Computed values

- one Cd atom on free-standing monolayer 1H-WSe2 with O in place of one Se of the upper face: RPBE on r2SCAN+rVV10 geometries (remark: not checked against measurements) energy barrier for penetration through the sheet from above, measured from the landing site 6.26 eV, permeation barrier through the sheet from the lower side, relative to the adsorption site where the atom lands 6.34 eV